Calculated properties

* Sc2Zr3N4 in P-3m1, (10-10) surface, 5.6 Å film: HISS theoretical band gap 0.00 eV
* ZrNbVGe6 in P2, No. 3: WC (remark: doubtful: it includes the strain energy of another functional's geometry) energy of mixing from Zr2VGe6 and Nb2VGe6 in the C222 structure -4.256 meV/atom
* InSeO3F in P-1, No. 2: LDA (remark: doubtful: it includes the strain energy of another functional's geometry) formation energy -1.69 eV/atom
* Al4P3As in Amm2, neutral P-on-Al antisite (site 1 of 5), 32-atom cell: r2SCAN mean outward shift of the defect site's first shell of neighbours 0.040 Å, largest shift of a host atom 0.073 Å
* ZrNi2Si(10-10) surface in P63/mmc, No. 194, 10.2 Å film: r²SCAN+rVV10 work function 3.70 eV
* shandite Ni3Pb2S2, Zn atom occupying a Ni lattice site, 1 in 12: PBEsol (remark: doubtful) substitution energy 0.64 eV
* CsCu3O2 in P-3m1, Zn substituting for Cu, 1 in 18: HSE06 substitution energy 1.14 eV
* ordered InSe0.5S0.5 in P-6m2, No. 187: PBEsol+D3(BJ) theoretical widest gap near the Fermi level 0.334 eV, theoretical gap between filled and empty levels 0.334 eV